Calculated properties

Calculations on an O atom (bonded to 1 Si at 1.61 Å and 1 Hf at 2.14 Å with an angle of 125°; 0.7 Å into the amorphous SiO2 from the interface) in a stack of (100)-oriented orthorhombic HfO₂ on amorphous SiO₂ with HSE (remark: one small model of the interface) yield a ground-state IAO charge of O of -0.91 e. Calculations on B on C's site in 4H-SiC [P63mc] (4H polytype, charge +1, spin 1, on the quasi-cubic site of C, about Cs symmetry, nucleus: C with 4 Si at 1.89 to 1.90 Å, 3.08 Å from the atom with the most spin, mean of 2 alike) with r2SCAN on HSE06 geometries (remark: the ground state is unsure) yield a local spin population from Voronoi analysis of 0.102 electrons. Calculations on the etch step HCl(g) → Cl (on 1 Hf) + H (on 1 O) (HCl splitting its H-Cl bond, starting over Hf and O) on amorphous HfO₂ with a surface OH concentration of 6.7 × 10¹⁴ cm⁻² (in-plane supercell area: 1.19 nm2) with r2SCAN+rVV10 (remark: one patch of a glass that a learned potential made) yield a ΔZPE of adsorption before reaction of 0.04 eV and a ZPVE correction to ΔE_rxn (product relative to separated reactants) of 0.12 eV. With r2SCAN+rVV10, we obtain for a gain peak (mostly the antisymmetric C-H stretch of CH3 bonded to Si) in the infrared difference spectrum (after less before, reacting groups only, field normal to the surface, 20 cm-1 line width) of the step O-H* + SiMe3(NMe2) → O-SiMe3* + HNMe2 on hydroxylated (1̄11) face of monoclinic-phase ZrO₂ with bridge-bonded OH at an areal density of 4.5 nm⁻² (slab model with a cell area of 1.3 nm²) (remark: not checked against measurements; the product may have lower forms) an IR intensity increase ΔI per cell, as one line of the same peak height of 17 km/mol. With r²SCAN, we obtain for the F interstitial in gallium arsenide (GaAs) a nearest-neighbor F-Ga distance (charge state +1) of 1.94 Å. Calculations on the reaction Ru(EtCp)2 → C14H17Ru* + H* (by C-H scission; Ru(EtCp)2 = bis(ethylcyclopentadienyl)ruthenium) at a full inhibitor layer of 1,3-dimethylimidazol-2-ylidene (bound by IMe → C5H7N2* + ½ H2; 3.4 per nm²) on bare Cu(111) (1.48 nm² cell) with r2SCAN+rVV10 (remark: not checked against measurements; an unconfirmed saddle; the inhibitors move aside, over an unknown barrier) yield an apparent activation energy relative to the separated reactants of 1.74 eV, an ETS − EIS, with the adsorbed state as initial state (IS) of 2.47 eV and a change in transition-state energy due to the inhibitor (inhibited − uninhibited, most favorable site on each) of 1.78 eV. With RPBE//r2SCAN+rVV10, we obtain for the removal of one surface atom as H2O(g) on initially bare a-InGaZnO₄ with 12.0 HCl adsorbed per nm² (in-plane supercell area: 1.16 nm2) (remark: not checked against measurements; a rebuilt layer, which a real surface needn't reach; an upper bound; one patch of a glass that a learned potential made) a lowest-energy removal cost among the sites examined, any ligands taken off the surface of 0.67 eV. Calculations on interstitial N complexed with interstitial N in gallium nitride (GaN) (charge +1, spin 1/2, about C1 symmetry, nucleus: Ga with 4 N at 1.91 to 1.96 Å, 2.45 Å from the atom with the most spin) with r2SCAN on HSE06 geometries (remark: the isotropic part lacks core polarization; in a test radical the isotropic part was over 25% off the all-electron value) yield an A_iso(⁶⁹Ga) of 44.0 MHz and an anisotropic part (A∥ − a_iso)/2 of the ⁶⁹Ga hyperfine interaction of 3.10 MHz. With ωB97M-V//ωB97X-D3(BJ), we obtain for the gas-phase dissociation IrCp(C2Me2)(CO)⁺ → Ir(C2Me2)(CO) + Cp⁺ (C2Me2: 2-butyne) (remark: not checked against measurements) a dissociation energy at 0 K of 5.34 eV. With rev-vdW-DF2, we obtain for SiHCl₂ surface species on an MoSi₂(112) slab (tetragonal, Si-terminated) (remark: this method missed its lab check; some starts fell apart, so it may be short-lived) a formation energy E_f with respect to gaseous HCl, SiH₄ and H₂ of -2.61 eV. With harmonic transition-state theory on rev-vdW-DF2, we obtain for SiClF₂(ads) → SiClF(ads) + F(ads) on CoSi(100) with mixed Co/Si termination (remark: this method missed its lab check on barriers; no saddle was found on the path) a log10 of the rate constant of the forward reaction in s⁻¹ at 200 °C of 7.0, a log10 of the rate constant of the forward reaction in s⁻¹ at 300 °C of 8.2 and a log10 of the rate constant of the forward reaction in s⁻¹ at 400 °C of 9.0. Calculations on the exchange reaction AlH(CH₃)₂(g) + AlCl₃(g) → AlH(CH₃)Cl(g) + Al(CH₃)Cl₂(g) with CCSD(T)//ωB97X-D3(BJ) (remark: not checked against measurements) yield a reaction enthalpy ΔHr (298 K) of -29.4 kJ mol⁻¹. With transition-state theory on ωB97M-V//PBE0-D3(BJ), we obtain for the gas-phase reaction GeCl3(OEt) → GeCl3(OH) + C2H4 (remark: not checked against measurements) a log10 of the high-pressure-limit rate constant in s⁻¹ at 200 °C of -13.4, a log10 of the high-pressure-limit rate constant in s⁻¹ at 300 °C of -8.6 and a log10 of the high-pressure-limit rate constant in s⁻¹ at 400 °C of -5.2. With ωB97M-V//ωB97X-D3(BJ), we obtain for anion fragmentation (YH₂(OH)⁻ → YH₂ + OH⁻, gas phase) (remark: not checked against measurements) a dissociation energy at 0 K of 4.49 eV. Calculations on polar orthorhombic (Pca21) ZrO2 with uncompensated vacancies on 3.12% of the O sites ((001) film at 0% biaxial strain, Zr32O62 cell) with r²SCAN (remark: not checked against measurements) yield an a of 5.282 Å, a cell length b of 5.074 Å and a c-axis lattice parameter of 5.079 Å. Calculations on an O atom (bonded to 2 In and 2 Zn at 1.96 to 2.24 Å) in amorphous InZnO_x (In/Zn = 1/2) (non-defective cell, melt-quench realization 1) with LAK on r2SCAN geometries (remark: such values missed their lab check; a learned potential made the glass) yield a ¹⁷O quadrupole coupling constant (C_Q) of 3.09 MHz. With harmonic transition-state theory on RPBE//rev-vdW-DF2, we obtain for Zn(C₂H₅)₂(ads) → Zn(C₂H₅)(ads) + C₂H₅(ads) on Zn-covered Mo(110), initial Zn coverage 14.3 atoms nm⁻² (periodic surface cell of 1.12 square nanometres) (remark: may be too fast, as any rise to the separated fragments isn't counted; the reactant is unbound in this method, so this means little) a log10 of the rate constant of the forward reaction in s⁻¹ at 200 °C of 10.8, a log10 of the rate constant of the forward reaction in s⁻¹ at 300 °C of 11.0 and a log10 of the rate constant of the forward reaction in s⁻¹ at 400 °C of 11.2. With HSE06-D3(BJ)//r2SCAN+rVV10, we obtain for a neutral Sn atom on Si's site in Si(110) covered with adsorbed hydrogen (computational cell spanning 1.25 nm^2) (remark: its k-points omit Γ, so the gap may be too wide) a theoretical gap of the thin slab with its surface states (with Sn in the top atomic layer) of 1.91 eV, a highest occupied level of the slab (with Sn in the top atomic layer, relative to vacuum) of -5.26 eV, a lowest unoccupied level of the slab (with Sn in the top atomic layer, relative to vacuum) of -3.35 eV, a theoretical gap of the thin slab with its surface states (with Sn in the second atomic layer) of 1.91 eV, a highest occupied level of the slab (with Sn in the second atomic layer, relative to vacuum) of -5.23 eV and a lowest unoccupied level of the slab (with Sn in the second atomic layer, relative to vacuum) of -3.32 eV. Calculations on an ordered monolayer of the thiol C12H10S (R-SH → RS* + ½ H2, R = biphenyl-4-yl) on bare Ag(111) substrate (molecular coverage 3.97 nm⁻², 2 per periodic cell) with rev-vdW-DF2 (remark: without the metal adatoms that real thiolates bind) yield an average number of bonds formed with the substrate of 2.5 per molecule and a mean molecule–substrate sulfur–silver bond distance of 2.58 Å. With rev-vdW-DF2, we obtain for SiHN(CH₃)₂(ads) → SiN(CH₃)₂(ads) + H(ads) on Si-terminated RhSi(011) (MnP type, axes b < a < c) (remark: not checked against measurements) a surface reaction energy ΔE, each adsorbate in its own cell of 0.41 eV. Calculations on an O atom (bonded to 1 In, 2 Ga and 1 Zn at 1.85 to 2.43 Å) in amorphous In-Ga-Zn oxide (In:Ga:Zn = 1:3:2) (defect-free, quenched sample 2) with r²SCAN (remark: such values missed their lab check; a learned potential made the glass) yield a ¹⁷O quadrupole coupling constant (C_Q) of 3.10 MHz and an asymmetry ηQ of the quadrupole coupling tensor of 0.78. With r2SCAN ΔSCF on HSE06 geometries, we obtain for an O atom (bonded to 3 Al at 1.73 to 1.89 Å; 2.9 Å from the defect's centre; 3.2 Å into the amorphous Al2O3 from the interface) at an O vacancy with added N (charge -1; 5.3 Å into the amorphous Al2O3 from the interface) in a stack of amorphous In₃GaZn₂O₈ capped with amorphous Al₂O₃ (remark: atoms' shifts narrowly missed their lab check; one small model of the interface) a change in the same atom's O 1s binding energy on introducing the defect of -0.47 eV. Calculations on the Ta–O bond-breaking step in the wet etching of Ta₂O₅ (modeled by the TaO(OH)₂-OTaO(OH)₂ cluster) by aqueous HO₂⁻ with retention of the etchant's O–O bond (3 additional explicit waters, etchant concentration 1 mol/L, via initial coordination of the entering group to the metal) with ωB97M-V/C-PCM//B3LYP-D4 (remark: this method missed its lab check; rough, as its top isn't a saddle; the metal has fewer neighbors than in many solids, so may react far more easily than its film; the metal may hold too few waters; ωB97M-V's barriers on metals are below measured ones; forms with a further bridge, which can be much lower, were left out) yield an overall free-energy barrier ΔG‡ (25 °C, largest climb from the reactants or any earlier minimum, even an off-pathway one) of 70.5 kJ mol⁻¹ and a log10(k_Eyring/s⁻¹) per bond at 25 °C with 1 mol/L etchant of 0.4. Calculations on an In atom (in Cl3In; bonded to 3 Cl, and to Si of the surface) of reacted InCl3 (inserted into a surface Si-Si bond) on Si(100)-(2×1) with two H atoms per dimer, one at each end (adsorbed at a surface density of 0.85 × 10¹⁴ per cm²) with PBEsol ΔSCF on r2SCAN+rVV10 geometries (remark: its lab check passed, but had no case like this; its calibration, in a metal, may not carry over; other products may be lower) yield a binding energy Eb of the indium 3d5/2 level with respect to the vacuum level of the surface without adsorbates (calibrated to one measured line) of 449.48 eV.